Simulation summary

Compound, Case, Method, Remark, Activation barrier from the separately adsorbed reactants [eV]
reaction step from N(CH3)2* and N2H4* to HN(CH3)2* and NH2NH* on the Mo(321) facet, -, rev-vdW-DF2, this method missed its lab check; a much lower path may exist, 1.14
reaction Rh(C2H4)2(acac)* + H* → Rh(C2H4)2* + Hacac* on Rh(111), "Hacac: acetylacetone (enol), acac: acetylacetonate", rev-vdW-DF2, "this method missed its lab check; only an estimate, as no saddle converged", 0.93
the reaction Ru(acac)2* + O* → Ru(acac)* + CH3C(O)2CHC(CH3)O* on Ru(10-15), acac: acetylacetonate, rev-vdW-DF2, this method missed its lab check; a much lower path may exist, 2.47